DFT results

crystal	symmetry	case	method	remark	result
anatase TiO2	I41/amd	N on O's site next to N on O's site, charge +2, Ci but nearly C2h symmetry, local vibrational mode: the only one, mainly a stretch of N-N	DFT-r2SCAN	its lab check passed, but had no case like this	harmonic wavenumber ν̃ 1567 cm-1; harmonic frequency with ¹⁵N substituted for ¹⁴N at both N atoms of the defect 1514 cm-1
amorphous indium gallium zinc oxide with an atomic ratio of In:Ga:Zn = 3:2:1	-	In atom (bonded to 6 O; 2.64 Å from the defect) at interstitial H (charge +1; as a hydroxyl; nearest metals Ga at 2.5 Å, In at 2.6 Å, In at 2.7 Å, In at 2.8 Å and In at 2.8 Å)	DFT-r2SCAN	not checked against measurements; a learned potential made the glass; without the cell's charged background, about 0.2 eV higher per unit of positive charge; with the core hole its sign may differ	initial-state contribution to the In 1s binding energy shift from the average over In atoms in the defect-free film -0.13 eV; change in the atom's initial-state In 1s binding energy on introducing the defect 0.25 eV
CNH2* dissociation into NH2* and C* on the Al/Co-terminated CoAl(110) surface	-	-	harmonic transition-state theory on optB88-vdW//rev-vdW-DF2	the same calculation in rev-vdW-DF2 missed its lab check on barriers	lg(k_rev/s⁻¹) at 300 °C, site-normalised, unit coverages 2.9
ZrO2	Pca21	polar orthorhombic structure, axes b < c < a, in shear on (110) along [001], other stresses relaxed	DFT-r2SCAN	past the peak, where the crystal may have given way	strain perpendicular to the slip plane at a shear strain of 8.3% 0.3 %
Nb ad-cluster of 2 atoms on a freestanding MoS2 sheet one layer thick, lacking one in 16 of its top S atoms	-	lowest form found, unreacted with the surface	rev-vdW-DF2	the same calculation in r2SCAN+rVV10 missed its lab check; each separated part has a vacancy of its own; rests on an intact structure that is metastable against reacting with the surface; the flat form isn't level	per-atom dissociation energy of the supported cluster into isolated adatoms -0.30 eV; E_detach (one atom to an isolated adatom) -0.60 eV
a shorted capacitor of tetragonal (P4mm) PbTiO3 (001) between Au(001) electrodes	-	17 cation planes thick, ending in PbO, fcc Au strained to fit the film, abrupt single-domain model, planes counted from the interface that the polarization points away from	r²SCAN+rVV10	not checked against measurements; the electrode is strained by up to 5.7%	polar cation–anion offset (out of plane, cation plane no. 7) 0.31 Å; polar cation–anion offset (out of plane, cation plane no. 8) 0.25 Å; polar cation–anion offset (out of plane, cation plane no. 9) 0.31 Å; polar cation–anion offset (out of plane, cation plane no. 10) 0.25 Å; polar cation–anion offset (out of plane, cation plane no. 11) 0.31 Å; polar cation–anion offset (out of plane, cation plane no. 12) 0.25 Å
Si	Fd-3m	brittle cleavage parallel to the (310) crystallographic plane, a cut that shares one atomic plane's atoms between the two sides	DFT-r2SCAN	not checked against measurements	relaxed cleavage energy (sum over both faces, 1×1 cell) 3.34 J/m²
O at an interstitial site in amorphous In-Ga-Zn oxide (In:Ga:Zn = 2:1:3 at. ratio)	-	at a site where it rests at charge 0 as a peroxide ion, with O bonded to Zn at 2.01 Å, Ga at 2.13 Å, Zn at 2.39 Å, and O bonded to Zn at 1.98 Å, Zn at 2.09 Å, In at 2.50 Å, Fermi level at the conduction band minimum, against ½O2	DD-PBE0	a learned potential made the glass; not checked against measurements, and a related check on crystals missed; one site in one model; includes a lasting rearrangement of the glass	formation energy of the defect in the -2 charge state -0.90 eV